DFT results

Within DFT (r2SCAN), a neutral Cu_{Cr} center in CuCrS2 [R3m] (supercell of 28 atoms) is found to have an average displacement of first-nearest-neighbor atoms away from the defect site of 0.026 Å and a maximum host-atom displacement Δr_max of 0.167 Å.

Within DFT (PBEsol), a neutral Fe vacancy in Fe2B [I4/mcm] (24-atom cell) is found to have an average displacement of first-nearest-neighbor atoms away from the defect site of -0.035 Å and a maximum host-atom displacement Δr_max of 0.152 Å.

Within DFT (PBEsol), a neutral v_{Te} center in α-TeO2 (supercell of 24 atoms) is found to have an average displacement of first-nearest-neighbor atoms away from the defect site of 0.327 Å and a maximum host-atom displacement Δr_max of 1.019 Å.

A neutral v_{N} center (site 5 of 5) in Zr8C3N5 [P1] (supercell of 32 atoms) was studied in DFT (PBEsol), where its average displacement of first-nearest-neighbor atoms away from the defect site equals 0.073 Å and its maximum host-atom displacement Δr_max equals 0.105 Å.

A neutral v_{C} center (site 1 of 2) in Si4CGe3 [Pm] (supercell of 32 atoms) was studied in DFT (PBE), where its average displacement of first-nearest-neighbor atoms away from the defect site equals -0.244 Å and its maximum host-atom displacement Δr_max equals 1.580 Å.

A neutral v_{O} center (site 2 of 4) in HfZrO4 [P21/m] (supercell of 24 atoms) was studied in DFT (PBEsol), where its average displacement of first-nearest-neighbor atoms away from the defect site equals -0.061 Å and its maximum host-atom displacement Δr_max equals 0.150 Å.

A neutral As_{Sb} center (site 3 of 3) in Cu8Sb3As [P4mm] (supercell of 24 atoms) was studied in DFT (PBEsol), where its average displacement of first-nearest-neighbor atoms away from the defect site equals -0.058 Å and its maximum host-atom displacement Δr_max equals 0.216 Å.

A neutral Ni_{Ti} center (site 2 of 2) in Ti2Ni2AlSb [R3m] (supercell of 24 atoms) was studied in DFT (PBEsol), where its average displacement of first-nearest-neighbor atoms away from the defect site equals -0.011 Å and its maximum host-atom displacement Δr_max equals 0.065 Å.

A neutral Si vacancy (next to 3 Ge and 1 Si) in GeSi3 [R-3m] (32-atom cell) was studied in DFT (PBE), where its average displacement of first-nearest-neighbor atoms away from the defect site equals -0.111 Å and its maximum host-atom displacement Δr_max equals 0.255 Å.

A neutral P-on-In antisite (site 4 of 4) in In4AlP4As [Cm] (30-atom cell) was studied in DFT (PBEsol), where its average displacement of first-nearest-neighbor atoms away from the defect site equals -0.084 Å and its maximum host-atom displacement Δr_max equals 0.154 Å.

Within DFT (PBE), a neutral As_{Nb} center in NbAs2 [C2/m] (supercell of 36 atoms) is found to have an average displacement of first-nearest-neighbor atoms away from the defect site of 0.081 Å and a maximum host-atom displacement Δr_max of 0.175 Å.

Within DFT (PBEsol), a neutral v_{Na} center (9-fold site) in Na6GeSe [P-6m2] (supercell of 24 atoms) is found to have an average displacement of first-nearest-neighbor atoms away from the defect site of -0.373 Å and a maximum host-atom displacement Δr_max of 0.608 Å.